Relaxed structures from a DFT study of these cases:
- bis(ethylcyclopentadienyl)ruthenium adsorbed on a full inhibitor layer of butanethiol (bound by BuSH + OH* → C4H9S* + H2O; 5.8 per nm²) on hydroxylated hexagonal La2O3(0001), with 10.0 OH per nm²
- the reaction [C4H9S]* + Ru(EtCp)2 → EtCp* + [C4H9S]Ru(EtCp) (Ru(EtCp)2 = bis(ethylcyclopentadienyl)ruthenium) at a full inhibitor layer of butanethiol (bound by BuSH + OH* → C4H9S* + H2O; 5.8 per nm²) on hydroxylated hexagonal La2O3(0001), with 10.0 OH per nm²
- the reaction O-H* + Ru(EtCp)2 → O-Ru(EtCp)* + EtCpH (Ru(EtCp)2 = bis(ethylcyclopentadienyl)ruthenium) at a full inhibitor layer of butanethiol (bound by BuSH + OH* → C4H9S* + H2O; 5.8 per nm²) on hydroxylated hexagonal La2O3(0001), with 10.0 OH per nm²
- bis(ethylcyclopentadienyl)ruthenium adsorbed on a full inhibitor layer of butanethiol (bound by BuSH + OH* → C4H9S* + H2O; 5.8 per nm²), less one molecule per cell, on hydroxylated hexagonal La2O3(0001), with 10.0 OH per nm²
- the reaction [C4H9S]* + Ru(EtCp)2 → EtCp* + [C4H9S]Ru(EtCp) (Ru(EtCp)2 = bis(ethylcyclopentadienyl)ruthenium) at a full inhibitor layer of butanethiol (bound by BuSH + OH* → C4H9S* + H2O; 5.8 per nm²), less one molecule per cell, on hydroxylated hexagonal La2O3(0001), with 10.0 OH per nm²
- the reaction O-H* + Ru(EtCp)2 → O-Ru(EtCp)* + EtCpH (Ru(EtCp)2 = bis(ethylcyclopentadienyl)ruthenium) at a full inhibitor layer of butanethiol (bound by BuSH + OH* → C4H9S* + H2O; 5.8 per nm²), less one molecule per cell, on hydroxylated hexagonal La2O3(0001), with 10.0 OH per nm²

They can include metastable forms and reference structures, such as a clean host or a free molecule. Learned potentials proposed many of the starting structures, and made any amorphous part.

A slab (C38H78La36O54RuS6), relaxed in r2SCAN+rVV10 with the first 45 atoms held:
213
Lattice="11.7859 0 0 -5.893 10.2069 0 0 0 35" pbc="T T F"
O 1.963 1.134 6
O 5.891 1.134 6
O 9.82 1.134 6
O -0.001 4.536 6
O 3.927 4.536 6
O 7.856 4.536 6
O -1.966 7.938 6
O 1.963 7.938 6
O 5.891 7.938 6
La -0.001 2.267 6.603
La 3.928 2.267 6.603
La 7.856 2.267 6.603
La -1.965 5.67 6.603
La 1.963 5.67 6.603
La 5.892 5.67 6.603
La -3.93 9.072 6.603
La -0.001 9.072 6.603
La 3.928 9.072 6.603
O 3.926 0 8.106
O 7.855 0 8.106
O 11.784 0 8.106
O 1.962 3.402 8.106
O 5.891 3.402 8.106
O 9.82 3.402 8.106
O -0.002 6.805 8.106
O 3.926 6.805 8.106
O 7.855 6.805 8.106
La 1.96 1.131 9.585
La 5.888 1.131 9.585
La 9.817 1.131 9.585
La -0.005 4.533 9.585
La 3.924 4.533 9.585
La 7.853 4.533 9.585
La -1.969 7.936 9.585
La 1.96 7.936 9.585
La 5.888 7.936 9.585
O -0.004 2.265 10.241
O 3.924 2.265 10.241
O 7.853 2.265 10.241
O -1.968 5.668 10.241
O 1.96 5.668 10.241
O 5.889 5.668 10.241
O -3.933 9.07 10.241
O -0.004 9.07 10.241
O 3.924 9.07 10.241
O 5.897 1.06 12.022
O 1.894 1.176 12.028
O 9.872 1.164 12.032
O 5.883 7.903 11.956
O 3.968 4.589 12.075
O 7.809 4.567 12.082
O -1.916 7.91 12.115
O 1.913 7.893 12.118
O 0 4.556 12.318
La 3.899 2.243 12.666
La 7.883 2.232 12.683
La -2.05 5.658 12.749
La 5.898 5.751 12.709
La -3.993 9.105 12.718
La 0.004 9.084 12.661
La 3.976 9.094 12.739
La -0.013 2.198 12.846
La 2.041 5.644 12.77
O 5.875 2.867 14.096
O 5.884 9.913 14.054
O 2.483 3.302 14.322
O 9.33 3.27 14.333
O -4.003 7.172 14.266
O 3.977 7.18 14.339
O 3.688 0.239 14.354
O 8.114 0.183 14.413
H 5.899 3.674 14.663
O 0.03 8.671 15.047
O -1.683 5.898 15.138
O 5.918 5.234 15.236
O 1.666 5.896 15.219
O 0.009 2.272 15.44
La 5.85 0.844 15.659
La 5.92 7.8 15.675
La 2.121 1.392 15.825
La 3.728 4.738 15.819
La 8.111 4.71 15.794
La 9.694 1.324 15.854
La -2.085 8.103 15.863
La 2.07 8.066 15.929
La -0.028 4.565 16.02
O 4.321 2.504 16.537
O 7.471 2.506 16.469
O 4.21 9.277 16.635
O -4.309 9.409 16.643
O -1.678 10.058 17.296
H 7.507 2.355 17.427
H 4.271 2.331 17.484
H 4.158 9.223 17.598
H -4.01 9.333 17.557
S -0.026 6.986 17.758
S -3.817 6.609 17.9
S 1.918 3.673 18.019
S 4.194 6.728 17.977
H -1.071 9.926 18.036
S 7.516 0.206 18.083
S -1.723 3.318 18.052
H 4.561 4.335 18.314
H 0.788 1.577 18.446
H 2.562 1.387 18.619
C 1.705 2.05 18.828
C 4.86 5.256 18.831
H 5.95 5.322 18.769
H 6.452 7.908 19.231
H 2.173 8.315 19.151
H 8.195 2.59 19.381
H 8.414 4.356 19.444
C -4.294 7.593 19.368
H -3.66 8.486 19.408
C 8.932 3.394 19.486
H -1.466 6.199 19.457
C -0.559 6.808 19.49
C 1.832 9.289 19.509
H -0.841 7.8 19.862
H 0.855 9.139 19.974
H 3.767 10.071 20.032
H 0.599 5.123 20.116
C 1.573 2.225 20.333
H 3.303 5.086 20.295
C 4.396 5.142 20.27
H 1.452 6.638 20.251
C 0.475 6.171 20.403
H 0.69 2.839 20.529
H 4.682 3.014 20.46
C 2.815 9.836 20.528
H 7.104 5.862 20.578
H 0.602 0.342 20.707
H 2.435 2.791 20.701
C 7.634 6.813 20.667
H 10.178 2.271 20.833
C 9.669 3.242 20.808
H 4.681 6.053 20.81
H -3.098 6.57 20.836
H 2.349 0.292 20.867
H 8.332 0.575 20.933
H -1.336 4.006 20.879
H 6.094 3.958 20.873
C 5.003 3.933 20.972
C 1.465 0.907 21.083
H 3.487 7.928 21.242
H 6.011 7.758 21.711
C 3.062 8.847 21.662
H 7.938 2.604 21.92
C 0.078 6.299 21.869
C 7.083 7.584 21.859
H -4.244 8.576 21.89
C 8.727 3.362 22.002
H 8.217 4.33 21.961
H -0.938 5.909 22.016
H 4.762 0.928 22.119
H 0.028 7.361 22.135
H 2.105 8.567 22.117
H 4.918 9.781 22.279
C 4.616 3.88 22.443
C 1.344 1.125 22.584
H 3.537 3.738 22.553
H 1.065 4.507 22.591
H 2.063 5.959 22.664
C 3.987 9.422 22.724
H 0.487 1.766 22.813
C 1.046 5.581 22.8
C 5.094 0.253 22.894
H 4.865 4.823 22.939
H 2.243 1.603 22.98
H 5.114 3.073 22.983
H -2.463 8.964 23.008
H 1.213 0.187 23.128
H 9.408 0.064 23.223
H 6.837 5.884 23.185
C 7.314 6.867 23.182
C 9.445 3.228 23.338
H 9.946 2.26 23.419
H -1.576 4.001 23.45
H -3.404 6.711 23.363
C -1.506 9.312 23.366
H 7.068 1.116 23.506
H 4.247 8.687 23.49
C 6.318 0.349 23.628
H 0.775 5.715 23.85
H 6.912 7.437 24.022
H 8.753 3.318 24.179
C -0.713 8.698 24.383
C 0.487 9.463 24.555
H 3.227 3.057 24.794
H -0.961 7.799 24.93
H 2.318 8.469 24.93
Ru 4.645 0.494 25.026
H 8.701 0.713 25.244
H 1.782 0.896 25.48
C 3.515 2.304 25.511
C 1.615 9.114 25.474
H -3.288 8.205 25.83
C 2.748 1.159 25.881
C 8.257 0.109 26.037
H 5.518 3.019 26.216
C 4.727 2.286 26.267
H 1.218 8.507 26.293
H -4.708 9.009 26.495
H 7.579 0.751 26.6
H 3.171 9.996 26.697
C -3.781 8.497 26.758
C 3.477 0.42 26.868
C 4.7 1.128 27.103
H -4.048 7.595 27.309
C -2.867 9.393 27.585
H 5.466 0.827 27.804
H -1.983 8.832 27.901
H -3.384 9.691 28.505

A slab (C38H78La36O54RuS6), relaxed in r2SCAN+rVV10 with the first 45 atoms held:
213
Lattice="11.7859 0 0 -5.893 10.2069 0 0 0 35" pbc="T T F"
O 1.963 1.134 6
O 5.891 1.134 6
O 9.82 1.134 6
O -0.001 4.536 6
O 3.927 4.536 6
O 7.856 4.536 6
O -1.966 7.938 6
O 1.963 7.938 6
O 5.891 7.938 6
La -0.001 2.267 6.603
La 3.928 2.267 6.603
La 7.856 2.267 6.603
La -1.965 5.67 6.603
La 1.963 5.67 6.603
La 5.892 5.67 6.603
La -3.93 9.072 6.603
La -0.001 9.072 6.603
La 3.928 9.072 6.603
O 3.926 0 8.106
O 7.855 0 8.106
O 11.784 0 8.106
O 1.962 3.402 8.106
O 5.891 3.402 8.106
O 9.82 3.402 8.106
O -0.002 6.805 8.106
O 3.926 6.805 8.106
O 7.855 6.805 8.106
La 1.96 1.131 9.585
La 5.888 1.131 9.585
La 9.817 1.131 9.585
La -0.005 4.533 9.585
La 3.924 4.533 9.585
La 7.853 4.533 9.585
La -1.969 7.936 9.585
La 1.96 7.936 9.585
La 5.888 7.936 9.585
O -0.004 2.265 10.241
O 3.924 2.265 10.241
O 7.853 2.265 10.241
O -1.968 5.668 10.241
O 1.96 5.668 10.241
O 5.889 5.668 10.241
O -3.933 9.07 10.241
O -0.004 9.07 10.241
O 3.924 9.07 10.241
O 5.897 1.061 12.022
O 1.895 1.177 12.029
O 9.87 1.163 12.034
O 5.882 7.902 11.958
O 3.968 4.589 12.076
O 7.806 4.565 12.082
O -1.917 7.91 12.115
O 1.914 7.893 12.12
O 0.002 4.553 12.315
La 3.9 2.244 12.666
La 7.881 2.232 12.685
La -2.049 5.655 12.742
La 5.896 5.749 12.71
La -3.995 9.105 12.716
La 0.002 9.084 12.658
La 3.977 9.093 12.739
La -0.014 2.196 12.843
La 2.041 5.644 12.772
O 5.872 2.864 14.099
O 5.89 9.911 14.053
O 2.486 3.305 14.326
O 9.324 3.274 14.339
O -4 7.174 14.273
O 3.974 7.178 14.342
O 3.687 0.237 14.354
O 8.119 0.184 14.425
H 5.9 3.67 14.667
O 0.032 8.676 15.041
O -1.669 5.903 15.116
O 5.918 5.233 15.236
O 1.666 5.896 15.225
O 0.005 2.272 15.437
La 5.849 0.844 15.663
La 5.92 7.807 15.677
La 2.12 1.396 15.821
La 3.731 4.744 15.825
La 8.119 4.72 15.791
La -2.09 8.105 15.841
La 9.69 1.33 15.864
La 2.073 8.07 15.922
La -0.031 4.564 16.015
O 4.316 2.503 16.543
O 7.466 2.512 16.47
O 4.209 9.28 16.63
O -4.31 9.415 16.649
O -1.679 10.048 17.294
H 7.482 2.375 17.43
H 4.257 2.334 17.49
H 4.163 9.206 17.593
H -3.995 9.345 17.557
S -0.051 6.986 17.738
S 7.919 6.603 17.881
S 1.906 3.67 18.022
S 4.206 6.736 17.986
H -1.068 9.915 18.03
S 7.52 0.208 18.094
S -1.746 3.354 18.052
H 4.582 4.338 18.303
H 0.748 1.582 18.425
H 2.515 1.383 18.652
C 1.657 2.052 18.833
C 4.851 5.256 18.842
H 5.941 5.333 18.821
H 1.869 8.255 19.132
H 8.197 2.483 19.325
H 6.899 8.234 19.328
H 8.272 4.259 19.402
C -3.972 7.634 19.39
H -3.113 8.314 19.389
C 8.865 3.343 19.452
H -1.551 6.378 19.452
C -0.584 6.884 19.472
C 1.821 9.277 19.509
H 3.946 9.58 19.724
H -0.743 7.904 19.841
H 0.393 5.087 20.091
H 0.924 9.353 20.13
H 1.391 6.51 20.243
C 1.482 2.237 20.332
H 3.242 5.101 20.25
C 4.337 5.123 20.261
H 4.525 2.985 20.435
C 0.372 6.141 20.385
C 3.048 9.563 20.357
H 0.601 2.862 20.499
H -3.232 6.016 20.605
H 0.459 0.383 20.715
H 2.339 2.795 20.721
C 7.807 6.811 20.674
H 8.866 0.351 20.813
H 10.188 2.315 20.79
C 9.576 3.226 20.791
H 4.635 6.01 20.831
H 6.836 6.317 20.784
H 2.206 0.284 20.863
H 5.966 3.865 20.9
H -1.515 4.064 20.915
H 3.244 7.519 20.923
C 4.872 3.883 20.963
C 1.341 0.922 21.084
C 3.207 8.489 21.425
H 5.351 8.583 21.646
H 7.893 2.359 21.81
C -0.029 6.298 21.847
H -2.659 8.052 21.817
C -3.679 7.662 21.903
H -4.341 8.531 21.918
H 5.922 1.273 22.019
C 8.601 3.181 21.963
H 7.999 4.097 21.975
H -1.075 5.991 21.978
H 0.006 7.36 22.118
H 2.315 8.475 22.059
C 4.457 8.671 22.269
C 4.431 3.846 22.419
H 3.341 3.856 22.494
C 1.227 1.14 22.586
H 0.816 4.431 22.558
H 1.905 5.812 22.687
H 4.485 9.66 22.738
C 5.956 0.498 22.77
H 0.374 1.784 22.82
C 0.862 5.5 22.788
H 4.799 2.965 22.946
H -2.073 10.051 22.911
H 2.124 1.627 22.979
H 4.796 4.732 22.95
H 1.091 0.203 23.13
H 4.528 7.922 23.063
C -3.827 6.89 23.207
C -1.049 9.941 23.236
H 8.12 0.423 23.319
H 9.876 2.081 23.329
C 9.302 3.013 23.303
H -3.124 6.055 23.257
H 6.949 6.48 23.304
C 7.12 0.042 23.456
H -1.78 3.831 23.486
H 0.57 5.633 23.833
H 8.586 2.982 24.128
H -3.646 7.532 24.072
C -0.564 9.006 24.201
C 0.851 9.189 24.344
H 2.186 7.562 24.552
H -1.153 8.269 24.727
Ru 5.71 0.817 24.927
H 6.093 3.727 24.938
H 3.528 9.632 25.064
H 3.578 2.804 25.189
C 1.77 8.36 25.182
H -3.292 10.011 25.227
C 5.779 2.908 25.567
H 1.775 1.276 25.73
C 4.444 2.418 25.705
C 2.911 9.142 25.82
H 1.182 7.858 25.957
C 2.189 0.332 26.089
C 6.622 2.132 26.416
H 3.56 8.481 26.397
H 7.686 2.262 26.543
H 2.521 9.915 26.482
H -4.528 9.951 26.499
C 4.452 1.333 26.639
C 3.272 0.559 27.137
C 5.806 1.165 27.075
H -2.267 9.804 27.518
H 6.142 0.429 27.791
H 2.842 1.088 27.996

A slab (C24H60La36O54S6), relaxed in r2SCAN+rVV10 with the first 45 atoms held:
180
Lattice="11.7859 0 0 -5.893 10.2069 0 0 0 32.5" pbc="T T F"
O 1.963 1.134 6
O 5.891 1.134 6
O 9.82 1.134 6
O -0.001 4.536 6
O 3.927 4.536 6
O 7.856 4.536 6
O -1.966 7.938 6
O 1.963 7.938 6
O 5.891 7.938 6
La -0.001 2.267 6.603
La 3.928 2.267 6.603
La 7.856 2.267 6.603
La -1.965 5.67 6.603
La 1.963 5.67 6.603
La 5.892 5.67 6.603
La -3.93 9.072 6.603
La -0.001 9.072 6.603
La 3.928 9.072 6.603
O 3.926 0 8.106
O 7.855 0 8.106
O 11.784 0 8.106
O 1.962 3.402 8.106
O 5.891 3.402 8.106
O 9.82 3.402 8.106
O -0.002 6.805 8.106
O 3.926 6.805 8.106
O 7.855 6.805 8.106
La 1.96 1.131 9.585
La 5.888 1.131 9.585
La 9.817 1.131 9.585
La -0.005 4.533 9.585
La 3.924 4.533 9.585
La 7.853 4.533 9.585
La -1.969 7.936 9.585
La 1.96 7.936 9.585
La 5.888 7.936 9.585
O -0.004 2.265 10.241
O 3.924 2.265 10.241
O 7.853 2.265 10.241
O -1.968 5.668 10.241
O 1.96 5.668 10.241
O 5.889 5.668 10.241
O -3.933 9.07 10.241
O -0.004 9.07 10.241
O 3.924 9.07 10.241
O 5.898 1.061 12.021
O 1.896 1.179 12.029
O 9.869 1.162 12.031
O 5.883 7.902 11.957
O 3.97 4.59 12.07
O 7.807 4.567 12.082
O -1.919 7.912 12.117
O 1.912 7.891 12.119
O 0.003 4.555 12.315
La 3.902 2.246 12.667
La 7.881 2.233 12.682
La -2.047 5.654 12.743
La 5.895 5.749 12.712
La -3.998 9.108 12.718
La 0.003 9.084 12.66
La 3.975 9.091 12.739
La -0.016 2.196 12.841
La 2.045 5.643 12.775
O 5.875 9.919 14.049
O 5.879 2.867 14.096
O 2.506 3.314 14.333
O 9.336 3.269 14.327
O -4.003 7.184 14.275
O 3.975 7.17 14.339
O 3.691 0.245 14.353
O 8.115 0.175 14.421
H 5.896 3.671 14.667
O 0.027 8.67 15.043
O -1.678 5.896 15.121
O 5.918 5.234 15.243
O 1.663 5.896 15.228
O 0.021 2.279 15.428
La 5.853 0.843 15.661
La 5.916 7.804 15.684
La 9.712 1.327 15.841
La 2.136 1.403 15.828
La 8.118 4.707 15.791
La 3.732 4.751 15.838
La -2.097 8.103 15.841
La 2.07 8.068 15.924
La -0.029 4.568 16.021
O 4.335 2.512 16.547
O 7.49 2.491 16.457
O 4.214 9.283 16.618
O -4.31 9.417 16.639
O -1.681 10.057 17.284
H 7.504 2.333 17.415
H 4.274 2.345 17.494
H 4.124 9.239 17.579
H -4.012 9.346 17.553
S -0.068 6.989 17.748
S 7.915 6.6 17.874
S -1.746 3.347 18.045
S 1.909 3.655 18.025
S 4.179 6.76 18.007
H -1.075 9.912 18.023
S 7.531 0.173 18.088
H 4.576 4.363 18.291
H 0.729 1.576 18.41
H 2.492 1.362 18.654
C 1.636 2.036 18.829
C 4.833 5.277 18.846
H 5.922 5.363 18.821
H 8.18 2.475 19.292
H 6.888 8.225 19.321
H 1.685 8.295 19.285
C 8.844 3.337 19.427
H 8.25 4.252 19.367
C -3.98 7.631 19.383
H -3.124 8.314 19.382
H -1.55 6.353 19.47
C -0.581 6.856 19.487
C 1.733 9.34 19.589
H 3.872 9.353 19.797
H -0.733 7.87 19.873
H 0.38 5.041 20.074
H 1.408 6.441 20.203
H 0.847 9.553 20.195
C 1.447 2.216 20.327
H 4.528 2.941 20.306
H 3.249 5.033 20.278
C 4.342 5.081 20.268
C 0.385 6.093 20.373
C 2.989 9.58 20.408
H 0.574 2.854 20.486
H -3.193 6.052 20.62
H 0.378 0.385 20.704
H 8.955 0.429 20.691
H 2.308 2.758 20.729
H 6.014 3.787 20.675
H 6.856 6.257 20.737
C 7.801 6.805 20.664
H 2.123 0.242 20.846
H 10.157 2.325 20.79
C 9.533 3.226 20.778
C 4.933 3.802 20.855
H -1.57 4.072 20.915
H 4.633 5.946 20.878
C 1.275 0.9 21.071
H 2.878 7.655 21.344
C 3.007 8.698 21.652
H 7.84 2.343 21.775
C 0.028 6.242 21.848
H 5.152 8.548 21.833
C 8.537 3.175 21.932
H 7.926 4.084 21.925
C -3.785 7.665 21.906
H -2.8 8.144 21.855
H -4.518 8.476 21.909
H -1.02 5.954 22.004
H 0.091 7.301 22.129
C 4.66 3.645 22.344
H 2.146 8.943 22.285
C 4.295 8.837 22.447
H 0.858 4.351 22.507
C 1.175 1.116 22.575
H 3.588 3.665 22.554
H 1.975 5.708 22.632
H 5.063 2.707 22.732
H 0.33 1.765 22.818
C 0.929 5.413 22.753
H 4.453 9.871 22.765
H 5.117 4.463 22.908
H 2.079 1.596 22.957
H 1.041 0.177 23.117
H -3.158 6.069 23.238
C -3.908 6.863 23.193
H 9.766 2.081 23.343
C 9.223 3.028 23.283
H 6.894 6.391 23.265
H 4.295 8.207 23.339
H -1.839 3.832 23.444
H 0.667 5.532 23.807
H 8.506 3.053 24.105
H -3.776 7.495 24.073
